Simulation summary

Task: estimate the rev-vdW-DF2//r²SCAN+rVV10 result for the reaction O-H* + CoCp(CO)2 → O-Co(CO)2* + CpH (CoCp(CO)2 = dicarbonyl(cyclopentadienyl)cobalt) on amorphous HfO₂ with 6.7 OH/nm² (1.19 nm² of surface per supercell) (remark: r2SCAN+rVV10 missed its lab check on barriers; one patch of a glass that a learned potential made; other bonds change too; the saddle may be that of another motion).
Answer: energy barrier with respect to the adsorbed state 1.82 eV and ETS relative to the separated reactants 1.03 eV